| Compound | Case | Theory | V–O bond length to the ligand's alcohol group [Å] | V–O(carboxyl) bond length [Å] | Shortest V–OH2 bond length [Å] | Length of the longest vanadium–water bond [Å] |
|---|---|---|---|---|---|---|
| [V(C4H4O6)(H2O)4]⁺ in aqueous solution | octahedral, triplet, ligand bound by 1 alcohol O and 1 carboxyl O, protonated at alcohol O and carboxyl O; ligand, in any protonation state: L-tartrate | B3LYP-D4/C-PCM with no outer waters | 1.838 | 2.015 | 2.064 | 2.115 |